Simulation summary

compound, system, method, remark, result
the reaction H2O* + O* → 2 OH* on Al/Ir-terminated IrAl(110), -, r²SCAN+rVV10//rev-vdW-DF2, not checked against measurements, energy of reaction with all species adsorbed separately -0.30 eV
otherwise clean Si(001)-2×1, "reaction SiH2* → SiH* + H* (decomposition of an adsorbed fragment; the group's H moves to a surface Si atom that is two bonds from its site) bridging the two atoms of one dimer (Si and Si), 2.36 nm² cell", r²SCAN+rVV10, not checked against measurements; the path was followed in a higher electronic state, reaction energy ΔE 0.07 eV